Within r2SCAN+U, monoclinic CaV2O4 [P2/c] is found to have a net magnetic moment μ of 0.00 μB/atom.
Within DFT (r2SCAN), tetragonal Cu3In3Se2S4 [P-4m2] is found to have a net magnetic moment μ of 0.00 μB/atom.
cubic CoAlSi [F-43m] was studied in DFT (r2SCAN), where its net magnetic moment μ equals 0.00 μB/atom.
orthorhombic CaRhIn4 [Pmma] was studied in DFT (r2SCAN), where its net magnetic moment μ equals 0.00 μB/atom.
Li6TaSe4Br3 [R3] was studied in DFT (r2SCAN), where its net magnetic moment μ equals 0.00 μB/atom.
GaSiAsSe [R3m] was studied in r2SCAN+D4, where its net magnetic moment μ equals 0.00 μB/atom.
Within DFT (r2SCAN), K8Ba4Y4Se11SI3Br [Pm] is found to have a net magnetic moment μ of 0.00 μB/atom.
defect chalcopyrite zinc aluminum telluride was studied in hybrid DFT (HSE06), where its net magnetic moment μ equals 0.00 μB/atom.
orthorhombic ZnGaGeN3 [C2221] was studied in hybrid DFT (HSE06), where its net magnetic moment μ equals 0.00 μB/atom.
hexagonal RaPt [P63/mmc] was studied in DFT (r2SCAN), where its net magnetic moment μ equals 0.00 μB/atom.
tetragonal Ge9Si [I-4] was studied in r2SCANh, where its net magnetic moment μ equals 0.00 μB/atom.
tetragonal Ti2Nb2In [I4/mmm] was studied in DFT (r2SCAN), where its net magnetic moment μ equals 0.00 μB/atom.